When MgHf2Zr (P4mm) is calculated with PBEsol, the bulk modulus is 80 GPa. When Mo4Ag (I4/m) is calculated with PBEsol, the bulk modulus is 235 GPa. We ran PBEsol on Hf2Al (I4/mmm) and found that its bulk modulus is 118 GPa. When CsRbLiAlH6 (P3m1) is calculated with PBEsol, the bulk modulus is 20 GPa. We ran MACE-MPA-0 (machine-learned potential) on Nb4CN3 (P2/m) and found that its bulk modulus is 334 GPa. We ran PET-OMAD-S (machine-learned potential) on NaGaGeSeS3 (P1) and found that its bulk modulus is 23 GPa. We ran HISS on LiZn2AlSe4 (I-42m) and found that its bulk modulus is 55 GPa. When Ba2MgCd3Ge4 (C222) is calculated with PBEsol, the bulk modulus is 52 GPa. When Hf2Sn2Se5S3 (Cm) is calculated with rVV10, the bulk modulus is 34 GPa. We ran PET-OMAD-S (machine-learned potential) on MgHg4SSe4 (R3m) and found that its bulk modulus is 50 GPa. When TiCoBi (F-43m) is calculated with PBEsol, the bulk modulus is 138 GPa. We ran PBEsol on ZnInGaSe2STe (P1) and found that its bulk modulus is 37 GPa. When Sc2SiTe (R3m) is calculated with PBEsol, the bulk modulus is 73 GPa. When ScAlO3 (scandium aluminate) (P21/m) is calculated with PBEsol, the bulk modulus is 155 GPa. Experiment gives ScAlO3 (GdFeO3-type perovskite, Pnma) a bulk modulus of 218 GPa (isothermal, from high-pressure compression). We ran PBEsol on K2TiH6 (P-62m) and found that its bulk modulus is 41 GPa. We ran MACE-MPA-0 (machine-learned potential) on La3SnO (Imm2) and found that its bulk modulus is 46 GPa. When Mo3Cu (Pm-3n) is calculated with PET-OMat-S (machine-learned potential), the bulk modulus is 199 GPa. When PtNi2Pb (I-4m2) is calculated with MACE-MPA-0 (machine-learned potential), the bulk modulus is 143 GPa. When ZrPt4Sn (F-43m) is calculated with PBEsol, the bulk modulus is 211 GPa. We ran PBEsol on SrHfSe3 (strontium hafnium selenide) (P-1) and found that its bulk modulus is 35 GPa. When ZnAl2SnN4 (I-4) is calculated with PET-OMAD-S+D3(BJ) (machine-learned potential), the bulk modulus is 176 GPa. When Sc2RuPd (P4/mmm) is calculated with PBEsol, the bulk modulus is 141 GPa. When Ba6ZrSe2S6 (Fm-3m) is calculated with PET-OMAD-S+D3(BJ) (machine-learned potential), the bulk modulus is 43 GPa. We ran PBEsol on La3Zn3SiGe2 (R32) and found that its bulk modulus is 79 GPa.